HISS run on yttrium oxide Y₂O₃, film, in (001) orientation,, about 13 Å thick, with Sc for the outermost Y finished: ionization potential = 6.78 eV